First-principles data

amorphous SiO2 with 4.1 OH/nm², reaction O-[C3H9Si]* + AlCl3 → O-AlCl2* + [C3H9Si]Cl at a full inhibitor layer of (dimethylamino)trimethylsilane (bound by SiMe3(NMe2) + H* → SiC3H9* + C2H7N; 2.8 per nm²), less one molecule per cell,, lateral cell area: 1.45 nm²
functional: HSE06-D3(BJ)//r2SCAN+rVV10
remark: not checked against measurements; one patch of a glass that a learned potential made; the slab has a lower form
E_TS − E(separated reactants): 0.10 eV
activation barrier relative to the adsorbed state: 1.64 eV
reaction energy from the separated reactants to the adsorbed products: -0.63 eV
reaction energy between isolated reactants and isolated products: -0.56 eV

amorphous Al2O3 with 7.2 OH/nm², reaction O-H* + MoO2Cl2 → O-MoO2Cl* + HCl at a full inhibitor layer of benzenethiol (bound by PhSH + OH* → C6H5S* + H2O; 2.7 per nm²), less one molecule per cell,, lateral cell area: 1.11 nm²
functional: ωB97M-V//r2SCAN+rVV10
remark: not checked against measurements; one patch of a glass that a learned potential made; the slab has a lower form
E_TS − E(separated reactants): 0.08 eV
activation barrier relative to the adsorbed state: 1.34 eV
reaction energy from the separated reactants to the adsorbed products: -0.34 eV
reaction energy between isolated reactants and isolated products: -0.14 eV

amorphous Si3N4 with surface densities of 4.3 NH2 and 4.3 NH per nm², reaction N-[C6H12BO2]* + MoO2Cl2 → N-MoOCl2(O[C6H12BO2])* at a full inhibitor layer of pinacolborane (bound by HBpin + H* → BC6H12O2* + H2; 1.7 per nm²), lateral cell area: 1.16 nm²
functional: optB88-vdW//r2SCAN+rVV10
remark: not checked against measurements; its edge-sharing tetrahedra may be unusually reactive; one patch of a glass that a learned potential made; the slab has a lower form
E_TS − E(separated reactants): 0.52 eV
activation barrier relative to the adsorbed state: 1.40 eV
reaction energy from the separated reactants to the adsorbed products: -0.72 eV

pristine Ru(0001), reaction Ti(NMe2)4 → C8H23N4Ti* + H* (by C-H scission; Ti(NMe2)4 = tetrakis(dimethylamido)titanium) at a full inhibitor layer of butanethiol (bound by BuSH → C4H9S* + ½ H2; 5.7 per nm²), lateral cell area: 1.57 nm²
functional: optB88-vdW//r2SCAN+rVV10
remark: not checked against measurements; a surface atom is drawn up, over an unknown barrier; from a constrained structure, not a true saddle
E_TS − E(separated reactants): 4.23 eV
activation barrier relative to the adsorbed state: 5.04 eV
TS energy on the inhibited surface relative to that on the uninhibited surface, each at its best site: 6.76 eV

amorphous HfO2 with 6.7 OH/nm², reaction [C4H4N]* + Hf(NMe2)4 → NMe2* + [C4H4N]Hf(NMe2)3 (Hf(NMe2)4 = tetrakis(dimethylamido)hafnium) at a full inhibitor layer of pyrrole (bound by pyrrole + OH* → C4H4N* + H2O; 3.3 per nm²), lateral cell area: 1.19 nm²
functional: HSE06-D3(BJ)//r2SCAN+rVV10
remark: not checked against measurements; from a constrained structure, not a true saddle; one patch of a glass that a learned potential made; the constraint may raise the top
E_TS − E(separated reactants): 0.42 eV
activation barrier relative to the adsorbed state: 1.52 eV

pristine W(110), reaction Ru(tmm)(CO)3 → Ru(tmm)(CO)2* + CO* (Ru(tmm)(CO)3 = tricarbonyl(trimethylenemethane)ruthenium) at a full inhibitor layer of (dimethylamino)trimethylsilane (bound by SiMe3(NMe2) → SiC5H14N* + ½ H2; 2.0 per nm²), lateral cell area: 1.48 nm²
functional: r2SCAN+rVV10
remark: not checked against measurements; the inhibitors move aside, over an unknown barrier; the top may be a constrained point on the way into the layer
E_TS − E(separated reactants): 0.99 eV
TS energy on the inhibited surface relative to that on the uninhibited surface, each at its best site: 6.72 eV

bare TiN(100), reaction MoO2Cl2 → MoO2Cl* + Cl* at a full inhibitor layer of CF3COOH (bound by CF3COOH → C2O2F3* + ½ H2; 5.6 per nm²), 1.78 nm² cell
functional: optB88-vdW//r2SCAN+rVV10
remark: not checked against measurements; a higher saddle may lie on the way; its electronic state is in doubt
E_TS − E(separated reactants): 2.73 eV
activation barrier relative to the adsorbed state: 3.08 eV
TS energy on the inhibited surface relative to that on the uninhibited surface, each at its best site: 6.22 eV

phosphosilicate glass (PSG) with P:Si = 1:8 (Si32P4O74 model), reaction Si-O + H2 → Si-H + H-O of one molecule with one Si-O bond, one scissile bond of 1.63 Å selected for a low-lying transition state, with 4 O around the target Si and 2 Si around the leaving O, whose other bond is at 132° to it
functional: PBE0-D3(BJ) on r2SCAN+rVV10 geometries
remark: barely checked against measurements; the glass is a bond-switching model; probably about 0.2 eV too low, to judge by coupled cluster on molecules
E(TS) − E(free molecule) − E(empty glass): 2.09 eV
E_act with respect to the molecule's most favorable state next to the bond: 2.24 eV